* 4H-SiC [P63mc], B on Si's site next to Ga on Si's site, 4H polytype, charge -1, spin 1/2, on the hexagonal site of Si and the hexagonal site of Si, about C1 symmetry, nucleus: B with 4 C at 1.67 to 1.82 Å, part of the defect, 1.67 Å from the atom with the most spin: HSE06 (remark: in a test radical the isotropic part was over 25% off the all-electron value) principal ¹¹B hyperfine value (smallest in size) -16.2 MHz, principal ¹¹B hyperfine value (middle in size) -19.8 MHz, principal ¹¹B hyperfine value (largest in size) -21.9 MHz, core-polarization part of the isotropic ¹¹B hyperfine coupling -0.11 MHz
* SiO2 on the polar faces of GaN, N dangling bond (backed by three Ga) with S in place of the N (charge 0; 0.4 Å into the GaN from the interface at the N face (000-1) of GaN; nearest its centre are S at 0.0 Å, Ga at 2.2 Å and Ga at 2.2 Å) in a stack: PBEsol on HSE06 geometries (remark: atoms' shifts narrowly missed their lab check; one small model of the interface) initial-state Ga 2p binding-energy shift caused by the defect (mean over 3 atoms 2.2 Å from the defect's centre) 0.20 eV, initial-state O 1s binding-energy shift caused by the defect (one atom 2.8 Å from the defect's centre) -0.34 eV, initial-state O 1s binding-energy shift caused by the defect (one atom 3.0 Å from the defect's centre) -0.08 eV, initial-state O 1s binding-energy shift caused by the defect (one atom 3.1 Å from the defect's centre) -0.15 eV, initial-state N 1s binding-energy shift caused by the defect (one atom 3.2 Å from the defect's centre, the lower in value of 2 sorts there) -0.08 eV, initial-state N 1s binding-energy shift caused by the defect (one atom 3.2 Å from the defect's centre, the higher in value of 2 sorts there) 0.01 eV